Calculated properties

rhombohedral Sc<sub>2</sub>AsPO<sub>6</sub> in R3m was studied in DFT (r2SCAN), where its lowest optical phonon frequency at Γ (imaginary shown as negative) equals 99.12 cm-1, its mean high-frequency relative permittivity equals 3.643, its polarization-averaged long-wavelength refractive index equals 1.909 and its optical anisotropy Δn (n<sub>e</sub> − n<sub>o</sub>) equals -0.126.
tetragonal TiRhNi<sub>2</sub> in I4/mmm (at 4.5 GPa) was studied in DFT (LDA), where its magnetic moment per atom equals 0.07 Bohr magnetons per atom.
Within DFT (LDA), orthorhombic CdZn<sub>3</sub>S<sub>2</sub>Se<sub>2</sub> in Amm2 is found to have an enthalpy of formation of -0.72 eV/atom.
orthorhombic SnO in Pca2<sub>1</sub> was studied in rVV10, where its enthalpy of formation equals -1.42 eV/atom. Experiment gives SnO (P4/nmm) a formation enthalpy of -68.4 kcal/mol (single crystal, 298 K).
Within DFT (PBEsol), tetragonal Pt<sub>5</sub>Cd in P4/mmm is found to have a density of states within about 0.2 eV of the Fermi energy of 1.282 states/eV per atom.
Pb4SnTe5 in R-3m was studied in hybrid DFT (HSE06), where its theoretical E<sub>g</sub>^dir equals 0.959 eV. In experiments on Pb0.8Sn0.2Te (alloy, Fm-3m), the band gap is 0.21 eV (300 K, p-type, near-surface region, from extrapolation of capacitance curve, electrolyte capacitance-voltage).
Within DFT (PBEsol), rhombohedral Cs<sub>2</sub>K<sub>2</sub>ZnAs<sub>2</sub> in R-3m (remark: doubtful) is found to have a static relative permittivity of 9.4.
Within PET-OMat-S+D3(BJ) (machine-learned potential), cubic LiYPtSi in F-43m is found to have a lowest optical phonon frequency at Γ (imaginary shown as negative) of 151.8 cm-1.
monoclinic GaAl<sub>2</sub>B<sub>2</sub>N<sub>5</sub> in Cm was studied in DFT (r2SCAN), where its average bond length from Al to its 4 closest atoms equals 1.863 Å.
Within DFT (r2SCAN), monoclinic Ti<sub>2</sub>TaMoNb<sub>2</sub>C<sub>6</sub> in C2 (-1% biaxial strain in the (001) plane) is found to have a density of states within about 0.4 eV of the Fermi energy of 0.320 states/eV per atom, a strain energy per atom of 4.314 meV/atom and a direction-averaged in-plane stress σ<sub>ip</sub> (positive for tension) of -6.563 GPa.
orthorhombic ordered Sc<sub>0.4</sub>Al<sub>0.6</sub>N in Imm2 was studied in DFT (r2SCAN), where its enthalpy of formation equals -1.63 eV/atom.
Within DFT (PBEsol), RbVF6 in R-3m (remark: without LO-TO splitting) is found to have a top zone-centre optical mode of 654 cm-1.
monoclinic NiAg<sub>4</sub>Sn in C2/m was studied in MACE-MPA-0 (machine-learned potential) (remark: doubtful: it relaxed to a cell whose proportions differ from the given one's by over 8%), where its lowest optical phonon frequency at Γ (imaginary shown as negative) equals 52.33 cm-1.
Within hybrid DFT (HSE06), rhombohedral ordered PbS<sub>0.8</sub>Te<sub>0.2</sub> in R-3m (+2% biaxial strain in the (11-20) plane, other dimensions held) is found to have a theoretical E<sub>gap</sub> of 0.93 eV.
trigonal ordered GeS<sub>1.5</sub>Te<sub>0.5</sub> in P3m1 was studied in hybrid DFT (HSE06) (remark: doubtful: it includes the strain energy of another functional's geometry), where its enthalpy of formation equals -0.08 eV/atom.
hexagonal LaIrZn in P-6m2 (+1.6% uniaxial strain along [1-100]) was studied in DFT (r2SCAN), where its a equals 4.367 Å, its lattice parameter c equals 4.061 Å, its volumetric mass density equals 9.982 g/cc, its mean nearest-neighbor separation equals 2.721 Å, its shortest Ir–neighbor distance in the first coordination shell equals 2.495 Å and its maximum first-shell Ir–neighbour separation r<sub>max</sub> equals 2.505 Å.